Computed values

## HgZnS2 (P6_3mc)
DFT (PBEsol) results
electron effective mass: 0.06 m0

## Li2BaNb2O7 (I4/mmm)
DFT (r2SCAN) results
electron effective mass: 0.45 m0

## CH7P7O4 (Pc), at 3 GPa
rVV10 results
remark: doubtful
electron effective mass: 1.99 m0

## Sr4Si3O10 (I4/mmm)
DFT (r2SCAN) results
electron effective mass: 0.45 m0

## NaAlSiSe4 (I-4), on the lattice of AgAlSiSe4
hybrid DFT (HSE06) results
electron effective mass: 0.66 m0

## HfSnS4 (P-4m2)
DFT (r2SCAN) results
remark: doubtful
electron effective mass: 0.66 m0

## RuAgF6 (R-3), +2.4% uniaxial strain along [0001]
DFT (PBEsol) results
remark: doubtful
electron effective mass: 1.48 m0

## CdPb2ZnO4 (Imm2)
DFT-LDA results
electron effective mass: 0.29 m0

## Ba2Bi2O5 (Ima2)
SCAN results
electron effective mass: 0.75 m0

## C10H15N3O8 (P1)
v2-sregTM results
remark: doubtful
electron effective mass: 6.35 m0

## BaRhO6I (P312), at 5 GPa
r²SCAN+rVV10 results
remark: doubtful
electron effective mass: 1.20 m0

## La2Zr2O7 (C2/m), +1.5% biaxial strain in the (001) plane
DFT (PBEsol) results
electron effective mass: 0.54 m0

## GaPbIO6 (P312)
hybrid DFT (HSE06) results
electron effective mass: 0.46 m0

## TlVN2 (Fd-3m)
DFT (r2SCAN) results
electron effective mass: 0.27 m0

## C4Te6 (P2_1/c)
r²SCAN+D3(BJ) results
electron effective mass: 0.65 m0

## Sc6WO12 (R-3), at 3 GPa
DFT (r2SCAN) results
remark: doubtful
electron effective mass: 4.58 m0

## C6H8P2 (P2_1/c)
HSE06+D3 results
electron effective mass: 0.51 m0

## KPH (P1), +1.5% uniaxial strain along [100]
DFT (PBEsol) results
electron effective mass: 0.49 m0

## ZrS3 (zirconium trisulfide) (Cmcm), at 4.5 GPa
TPSS results
electron effective mass: 0.74 m0

## MgCu2I4 (I-42m)
DFT (PBEsol) results
electron effective mass: 0.21 m0

## Mg3Sc2O6 (R3m)
DFT (r2SCAN) results
electron effective mass: 0.79 m0

## C10H10Br6IN2P (C2/m)
DFT-LDA results
electron effective mass: 0.71 m0

## C18H10Cl2O2Se2 (P21/c)
mTASK results
electron effective mass: 2.58 m0

## Sr2ZrSnO6 (Fm-3m)
LDA+U results
electron effective mass: 0.37 m0